We ran BEEF-vdW on Al substituting for Mn in LiMnPO4 (space group Cmcm) (1 in 4) (remark: not the ground state) and found that its total spin moment per cell is 14 Bohr magnetons and its maximum spin magnetic moment on a single atom is 4.294 Bohr magnetons.

We ran r2SCAN+rVV10 on Sb substituting for Pb in Pb2GeBr6 (space group P-31m) (1 in 6) (remark: doubtful: the cell's symmetry or starting geometry may have kept it from a lower structure) and found that its total spin moment per cell is 1 Bohr magnetons and its maximum spin magnetic moment on a single atom is 0.432 Bohr magnetons.

When V_O^{0} in LaMn7O12 (space group Im-3) (40-atom simulation cell) is calculated with HSE12, the total spin moment per cell is 58 Bohr magnetons and the maximum spin magnetic moment on a single atom is 4.168 Bohr magnetons.

When Co substituting for Sn in rock-salt SnTe (space group Fm-3m) (1 in 16) is calculated with r2SCAN+rVV10, the total spin moment per cell is 3 Bohr magnetons and the maximum spin magnetic moment on a single atom is 2.387 Bohr magnetons.